First-principles data

[DFT (r2SCAN)] AlN (P63mc), ordered alloy with Y on 1 of 4 Al sites, wurtzite structure, neutral Al3YN4 cell of symmetry P3m1, Y fills whole (0001) planes, in shear on (10-10) along [-12-10], other stresses relaxed (remark: the cell distorts with no load, and only one orientation of that was followed; a plane has slipped, so the cell is no longer wurtzite): d_min(Y–N) at peak stress (neighbor pairs of the unstrained lattice) = 2.12 Å, max. Y-N interatomic distance at max. stress (zero-strain neighbor list) = 2.23 Å, d_min(Al–N) at peak stress (neighbor pairs of the unstrained lattice) = 1.85 Å, max. Al-N interatomic distance at max. stress (zero-strain neighbor list) = 2.06 Å